YZnSn2 (space group P4/nmm) / GGA-PBEsol / E_f -0.53 eV per atom
In3P2As (space group Pmm2) / PET-OMat-S (machine-learned potential) / cell volume per atom 27.5 Å³/atom
Zr5NiZn4 (space group P4/mmm), (101) surface, 9.6 Å film / r2SCAN+rVV10 / work function Φ 3.98 eV
Zn5Se2Te3 (space group Imm2), (100) surface, 8.3 Å film / GGA-PBEsol / calculated band-gap energy 1.84 eV
Co2Cu5Al5 (space group P3m1), Pt substituting for Co (next to 6 Al and 6 Co), 16.7% Pt / GGA-PBEsol / density of states N(E) averaged over approximately EF ± 0.4 eV 0.509 states/eV per atom / degree of spin polarisation around EF -22.72 % / total spin magnetic moment of the cell 4.301 Bohr magnetons / maximum site-projected spin moment 0.986 Bohr magnetons
NaICl2 (space group P6_3/mmc), (10-10) surface, 15.2 Å thick film / HSE06 hybrid DFT / conduction band minimum below the vacuum level 4.29 eV
Cd2Hg8S5Se5 (space group P1) / HSE06 hybrid DFT / calculated maximum gap around the Fermi energy 0.369 eV / calculated energy of the lowest unoccupied state relative to the highest occupied state 0.369 eV
Ca3TeC3 (space group P-6m2) / r2SCAN meta-GGA / cell length a 4.167 Å / lattice parameter c 9.581 Å / mass density 3.272 g/cm³ / average nearest-neighbor distance 2.166 Å / mean Te–neighbor distance (6 nearest neighbors) 3.119 Å
WMoRu6 (space group P-3m1) / GGA-PBEsol / second-order elastic constant C33 640.0 GPa / second-order elastic constant C44 187.0 GPa / Poisson's ratio (Voigt–Reuss–Hill average) 0.265 / longitudinal wave speed cL in a polycrystal 6.628 km/s / vt (polycrystal) 3.750 km/s / θD from elastic constants 517.3 K
Mg6PtGa2 (space group P-62m), (10-10) surface, 6.7 Å thick film / r2SCAN meta-GGA (remark: doubtful) / density of states N(E) averaged over approximately EF ± 0.2 eV 0.545 states/eV per atom
SrEuAg2Cu2Ge4 (space group C222) / MACE-MPA-0 (machine-learned potential) / shear modulus (VRH average) 28.71 GPa / polycrystalline Young's modulus (Hill) 75.04 GPa / highest zone-center phonon frequency of the computed cell 214.4 1/cm / energy of mixing ΔE_mix (reference states: SrAgCuGe2 and EuAgCuGe2, both in space group I-4m2) 2.574 meV per atom / Poisson's ratio (Voigt–Reuss–Hill average) 0.307 / longitudinal wave speed cL in a polycrystal 3.801 km/s
RbK4F5, (110) film, ~11 Å thick ({321} of the parent cubic lattice), outermost K replaced by Cs / HISS / calculated band-gap energy 6.74 eV